Within transition-state theory on ωB97M-V//r²SCAN+rVV10, the reaction [C6H6N]* + HfCp2Cl2 → Cl* + [C6H6N]Hf(C5H5)2Cl (HfCp2Cl2 = dichlorobis(cyclopentadienyl)hafnium) at a full inhibitor layer of aniline (bound by aniline + OH* → C6H6N* + H2O; 4.2 per nm²), less one molecule per cell, on amorphous HfO2 with 6.7 OH per nm² (1.19 nm² cell, gas at 10 Pa) (remark: not checked against measurements; one patch of a glass that a learned potential made; with estimated vibrations) is found to have a Arrhenius activation energy of desorption of the gaseous product (250 °C) of 1.39 eV and a log10 of the rate constant of desorption of the gaseous product in s⁻¹ (250 °C) of 4.5.
The reaction N-H* + Hf(OtBu)4 → N-Hf(OtBu)3* + tBuOH (Hf(OtBu)4 = tetrakis(tert-butoxo)hafnium) on amorphous Si3N4, surface groups: 4.3 NH2/nm² + 4.3 NH/nm² (A = 2.33 nm², P = 10 Pa) was studied in transition-state theory on optB88-vdW//r²SCAN+rVV10 (remark: not checked against measurements; its edge-sharing tetrahedra may be unusually reactive; one patch of a glass that a learned potential made; the slab has a lower form), where its Arrhenius activation energy of desorption of the gaseous product (250 °C) equals 0.65 eV and its log10 of the rate constant of desorption of the gaseous product in s⁻¹ (250 °C) equals 12.2.
Within transition-state theory on r²SCAN+rVV10, the reaction OH* + PhCOOH → C7H5O2* + H2O (PhCOOH = benzoic acid) on amorphous SiO2 surface with an OH density of 4.1 nm⁻² (A = 1.45 nm², P = 10 Pa) (remark: not checked against measurements; one patch of a glass that a learned potential made; the slab has a lower form; with estimated vibrations) is found to have a Arrhenius activation energy of desorption of the gaseous product (250 °C) of 0.59 eV, a log10 of the prefactor of desorption of the gaseous product in s⁻¹ (250 °C) of 15.4 and a log10 of the rate constant of desorption of the gaseous product in s⁻¹ (250 °C) of 9.7.
The reaction O-H* + MoO2(acac)2 → O-MoO2(acac)* + Hacac (MoO2(acac)2 = bis(acetylacetonato)dioxomolybdenum) on amorphous TiO2 surface with an OH density of 4.1 nm⁻² (A = 1.46 nm², P = 10 Pa) was studied in transition-state theory on HSE06-D3(BJ)//r²SCAN+rVV10 (remark: not checked against measurements; a lower, reacted state exists; one patch of a glass that a learned potential made; with estimated vibrations), where its Arrhenius activation energy of desorption of the gaseous product (250 °C) equals 0.72 eV and its log10 of the rate constant of desorption of the gaseous product in s⁻¹ (250 °C) equals 11.0.
Within transition-state theory on r²SCAN+rVV10, the reaction Ru(chd)(CO)3 → Ru(chd)(CO)2* + CO (Ru(chd)(CO)3 = tricarbonyl(1,3-cyclohexadiene)ruthenium) on amorphous Al2O3 with 7.2 OH per nm² (1.11 nm² cell, gas at 10 Pa) (remark: not checked against measurements; one patch of a glass that a learned potential made; other bonds change too; the slab has a lower form) is found to have a Arrhenius activation energy of desorption of the gaseous product (250 °C) of 0.18 eV, a log10 of the prefactor of desorption of the gaseous product in s⁻¹ (250 °C) of 14.2 and a log10 of the rate constant of desorption of the gaseous product in s⁻¹ (250 °C) of 12.5.
Within transition-state theory on ωB97M-V//r²SCAN+rVV10, the reaction Mo(cht)(CO)3 → Mo(cht)(CO)2* + CO (Mo(cht)(CO)3 = tricarbonyl(cycloheptatriene)molybdenum) on amorphous Ta2O5 surface with an OH density of 4.7 nm⁻² (A = 1.27 nm², P = 10 Pa) (remark: not checked against measurements; one patch of a glass that a learned potential made; other bonds change too; the slab has a lower form) is found to have a Arrhenius activation energy of desorption of the gaseous product (250 °C) of 0.37 eV and a log10 of the rate constant of desorption of the gaseous product in s⁻¹ (250 °C) of 11.8.
Within transition-state theory on ωB97M-V//r²SCAN+rVV10, the reaction C4H9O2* + H2O → C4H10O2 + OH* at a full inhibitor layer of butanal (bound by butanal + H* → C4H9O*; 3.0 per nm²) on hydroxylated m-ZrO2(-111) with 4.5 × 10¹⁴ bridging OH/cm² (A = 1.33 nm², P = 10 Pa) (remark: r2SCAN+rVV10 missed its lab check on layers' densities and losses) is found to have a Arrhenius activation energy of desorption of the gaseous product (250 °C) of 1.52 eV and a log10 of the rate constant of desorption of the gaseous product in s⁻¹ (250 °C) of 4.2.